First-principles data

At the r2SCAN meta-GGA level, a (12-1)-oriented surface of Ca2AuTaO6 [P21/m] shows a surface energy per unit area of 1.09 J/m^2.
According to r2SCAN meta-GGA, the (100) surface of Hf7TiO16 [P1] has a surface energy per unit area of 1.39 J/m^2.
According to r2SCAN meta-GGA, the (110) surface of B2 RhGa [Pm-3m] has an electron work function of 4.93 eV.
According to Boltzmann equation in r²SCAN+rVV10, Cs2SiSe3 [C2/m] has a ratio of coherence conductivity κc to total lattice thermal conductivity κL at room temperature (BTE with the r2SCAN functional) of 24.74 %, a ratio of κL in the most conductive direction to that in the least conductive at room temperature (Boltzmann transport, r²SCAN) of 2.20, a lowest directional κL at room temperature (r2SCAN, phonon BTE) of 0.30 W/m-K, a mean relative spectral width of the phonon modes at room temperature from Boltzmann transport theory at the r²SCAN level of 6.30 % and a κl,avg (300 K, phonon BTE, r2SCAN) of 0.46 W/m-K.
At the r²SCAN+rVV10 level, LiSnF3 [P21/c] shows a ΔHf of -2.74 eV atom⁻¹.
At the r2SCAN meta-GGA level, Mg2Si2AsP3 [C2] shows a largest principal value of the r2SCAN BTE lattice thermal conductivity tensor at room temperature of 22.28 W/m-K.
At the HSE06 hybrid DFT level, Ca2Ge [Pnma] shows a calculated minimum direct band gap of 0.71 eV.
According to r²SCAN+rVV10 with independent particles and HSE06's gap, at long wavelengths, LiZnGaSe3 [Cm] has a Δn(ω→0) in the IPA of 0.013 and a long-wavelength refractive index (IPA) of 2.39.
According to r2SCAN meta-GGA, Ca3In2O6 [Pbam] has an atomic volume of 13.3 A^3/atom.
According to r2SCAN meta-GGA, a (100)-oriented surface of Sr3PtZn3 [C2/m] has a surface energy per unit area of 0.62 J/m^2.
At the Boltzmann equation in r²SCAN+rVV10 level, Mg2CdTe3 [Imm2] (temperature: 300) shows a κl,avg (300 K, phonon BTE, r2SCAN) of 5.39 W/m-K, a lowest directional κL at room temperature (r2SCAN, phonon BTE) of 4.99 W/m-K, a ratio of κL in the most conductive direction to that in the least conductive at room temperature (Boltzmann transport, r²SCAN) of 1.24, a mode-averaged phonon linewidth normalized by frequency at room temperature in r2SCAN with van der Waals corrections of 1.2 % and a relative coherence contribution to the lattice thermal conductivity at room temperature (dispersion-corrected r2SCAN) of 1.00 %.
According to DD-RSH-CAM with spin-orbit coupling, inverse spinel Zn2SnO4 [Imma] has a calculated VBM–CBM gap of 4.31 eV.
At the r²SCAN+rVV10 level, the (10-1) surface of SnC2O4 [C2/c] shows a surface energy per unit area of 0.22 J/m^2.
At the r2SCAN meta-GGA level, the (101) surface of Ta2Ga [I4/mcm] shows an electron work function of 4.08 eV.
At the Eliashberg theory (on r²SCAN's linear response, with PBEsol's spin-orbit correction) level, AgSnSe2 [R-3m] shows a Sommerfeld coefficient γ (r2SCAN, SOC-corrected where applicable) of 3.55 mJ/(mol K²), a superconducting transition temperature from anisotropic Eliashberg theory in r2SCAN, including any correction for spin-orbit coupling of 1.4 K, a λ of 0.557, an isotropic Eliashberg Tc (r2SCAN, SOC-corrected where applicable) of 1.3 K, a clean-limit London penetration depth (r2SCAN, with any spin-orbit correction) of 51 nm and a ξ0 (clean limit, r2SCAN + any SOC correction) of 620 nm.
At the r2SCAN meta-GGA level, Mn2FeAl3 [P4/mmm] shows a volumetric mass density of 5.15 g cm⁻³, an energy above the convex hull of competing phases of 17 meV/atom, an atomization energy per atom of 3.93 eV atom⁻¹ and a N(EF) of 0.48 per eV per atom.
According to r²SCAN+rVV10, Sc7In3 [Immm] has a shear elastic modulus of 45 GPa and a Young's modulus E of 111 GPa.
At the HSE06 hybrid DFT level, Mg3MoN4 [Pmn21] shows a calculated minimum direct band gap of 4.33 eV.
At the r2SCAN meta-GGA level, a (310)-oriented surface of gamma-Ge3N4 shows a surface energy per unit area of 2.00 J/m^2.
At the r2SCAN meta-GGA level, HgIn4Te3 [P2/c] shows a ρph(300 K) along the best-conducting direction (r2SCAN) of 112.99 uOhm cm.
At the r2SCAN meta-GGA level, a (111)-oriented surface of ThTl3 [Pm-3m] shows a surface energy per unit area of 0.71 J/m^2.
At the Boltzmann equation in r²SCAN level, Cu2In2SiS6 [C2] (temperature: 300) shows a κl,avg (300 K, phonon BTE, r2SCAN) of 6.08 W/m-K, a lowest directional κL at room temperature (r2SCAN, phonon BTE) of 5.81 W/m-K, a ratio of κL in the most conductive direction to that in the least conductive at room temperature (Boltzmann transport, r²SCAN) of 1.13, a mean relative spectral width of the phonon modes at room temperature from Boltzmann transport theory at the r²SCAN level of 2.72 % and a ratio of coherence conductivity κc to total lattice thermal conductivity κL at room temperature (BTE with the r2SCAN functional) of 1.83 %.
According to r2SCAN meta-GGA, Ti4InAlN2 [P-3m1] has a K0 of 161 GPa.
At the DD-r²SCANH with spin-orbit coupling level, LiSr2ReO6 [I4/m] shows a calculated VBM–CBM gap of 4.03 eV.
According to r²SCAN+rVV10, Cd3MnTe4 [Pmm2] has a minimum optical vibrational frequency of 32 cm⁻¹.
At the r2SCAN meta-GGA level, MgAl2GeN4 [Pmn21] shows a shear elastic modulus of 111 GPa and a Young's modulus E of 278 GPa.
At the perturbation theory (r²SCAN) level, KAlSb4 [Pnma] shows an ε_inf specified in the AMSET settings of 10.8.
According to r²SCAN+rVV10, a (001)-oriented surface of Hg3BeTe4 [I-42m] has an E_vac − E_VBM of 5.08 eV.
According to r2SCAN meta-GGA, Y3Ag [Pnma] has a volumetric mass density of 5.34 g cm⁻³, an energy above the convex hull of competing phases of 33 meV/atom, an atomization energy per atom of 3.94 eV atom⁻¹ and a N(EF) of 0.64 per eV per atom.
At the r²SCAN+U level, ScVO3 [Ibca] shows a K0 of 195 GPa.
At the phonons alone in r²SCAN, at 300 K level, Ti3CN2 [Immm] shows an electron MFP at room temperature (r²SCAN, incl. SOC correction if any) of 5.7 nm and a r2SCAN electron-phonon resistivity at room temperature, SOC-corrected where applicable of 15.33 uOhm cm.
At the r2SCAN meta-GGA level, Y4AsTe3 [Cmmm] shows a minimum plasma energy ħω_p over all directions of 2.81 eV, a ħω_p (largest principal component) of 3.29 eV, an ωp (E ∥ a) of 2.81 eV, an intraband plasma frequency for b-axis polarisation of 3.28 eV, an unscreened plasma frequency along c of 3.29 eV and a r.m.s. velocity on the Fermi surface of 5.13 10⁵ m/s.